Calculated properties

When the (10-10) surface of Pb2Sn4S3Se3 in P-3m1 (7.2 Å film) is calculated with PBEsol, the theoretical energy band gap is 0.43 eV.
We ran MACE-MPA-0 (machine-learned potential) on HfTi3V2Ta4C10 in Pm and found that its arithmetic mean of the Voigt and Reuss shear moduli is 205.1 GPa, its Young's modulus (Voigt–Reuss–Hill average) is 503.2 GPa, its ω_max(Γ) of the simulation cell is 726.6 cm-1, its enthalpy of mixing ΔH_mix from the R3m end members Ti₂VTa₂C₅ and Hf₂VTa₂C₅ is 8.757 meV per atom, its ν_VRH is 0.226 and its v_L (polycrystal) is 7.639 km s⁻¹.
We ran r²SCAN on the (100) surface of BeZn3S4 in I-42m (10.5 Å film) and found that its valence band maximum below the vacuum level is 6.64 eV.
When the (110) surface of Mn3Co5Ni2 in P4/mmm (5.2 Å film) is calculated with PBEsol (remark: not the ground state), the work function φ is 4.64 eV.
We ran r2SCAN+rVV10 on Pt substituting for Pd (next to 2 Pd, 6 Ru and 4 Ta) in Ta2Ru3Pd3 in Pmmm (1 in 12) and found that its substitutional energy is -0.77 eV.
When CsNaSb in I4/mmm is calculated with r2SCAN+rVV10, the volume is 41.0 A^3/atom.
When the neutral point defect B_Ni (12-fold site) in B6 Fe3 Ni20 in No. 225 (29-atom cell) is calculated with PBEsol+DMFT, the maximum PM-phase persistent d-shell moment is 2.778 Bohr magnetons and the maximum equal-time d-shell moment is 2.929 Bohr magnetons.
When BaAlAs2O8 in P-3m1 is calculated with HSE06, the N(E) within ~0.4 eV of E_F is 0.478 states/eV per atom.
When the (0001) surface of rhombohedral neodymium oxyfluoride (6.5 Å film) is calculated with PBEsol, the total magnetic moment per atom is 1.00 Bohr magnetons per atom.
We ran MS-B86bl on the (110) surface of KSrBr3 in Cmcm (12.6 Å film) and found that its E_vac − E_CBM is 1.73 eV.
We ran HSE06 on the (11-20) surface of As1 Sc2 Te1 in No. 166 (13.8 Å film) (remark: doubtful: it includes the strain energy of another functional's geometry) and found that its surface energy per unit area is 1.07 J m-2.
We ran r²SCAN on a (001) film of Y5InTe4 (about 9 Å thick (on the ordered crystal's own axes)) and found that its N(E) within ~0.2 eV of E_F is 0.375 states/eV per atom.
When As substituting for Te (site 5 of 5) in Ge2Sb4Se3Te5 in Cm (1 in 15) is calculated with TPSS (remark: doubtful: it includes the strain energy of another functional's geometry), the substitutional energy is 0.29 eV.
Experimentally, undoped Cu2CdSiS4 (wurtz-stannite, Pmn21) has a band gap of 2.45 eV (300 K, indirect). When Tl substituting for Cd in Cu2CdSiS4 in I-42m (1 in 5) is calculated with HSE06, the theoretical largest eigenvalue gap in the neighborhood of the Fermi level is 1.192 eV, the theoretical energy gap between occupied and unoccupied states is 0.566 eV, the total spin magnetic moment of the cell is 1 Bohr magnetons and the largest atomic spin magnetic moment is 0.206 Bohr magnetons.
We ran PBEsol on the neutral point defect Te_Cd (next to 1 Se and 3 Te) in ordered Mg₀.₅Cd₀.₅Se₀.₇₅Te₀.₂₅ in No. 160 (32-atom cell) and found that its theoretical largest eigenvalue gap in the neighborhood of the Fermi level is 0.423 eV and its theoretical energy gap between occupied and unoccupied states is 0.423 eV.
When the (110) surface of Bi1 Ta1 Ti2 in No. 123 (12.3 Å film) is calculated with vdW-DF3-opt1, the work function φ is 4.34 eV.